Simulation summary

We ran DFT-r2SCAN on cubic CuSe2 and found that its 3d-projected local density of states at the Fermi level per eV per copper atom is 0.49 and its 4p-projected local density of states at the Fermi level per eV per selenium atom is 0.57.

When K2Tl2HgBr6 [C2/m, #12] is calculated with DFT-HSE06, the calculated VBM–CBM gap is 2.79 eV.

When LaPtSb [F-43m, #216] is calculated with r2SCAN+rVV10, the ΔH_f is -1.27 eV atom⁻¹.

When Ti3Ir2Sn3 [P-62m, #189] is calculated with DFT-r2SCAN, the magnetic moment is 0.05 Bohr magnetons per atom.